[PBEsol on r²SCAN geometries] Al in No. 225, vacancy-mediated Ir diffusion, on Al's site, paired with a vacancy of Al (remark: not checked against measurements): 3D migration barrier = 1.60 eV, highest saddle-point energy for solute jumps, relative to the most stable solute–vacancy pair = 1.60 eV, binding energy of the solute–vacancy pair (positive values mean binding) = 0.04 eV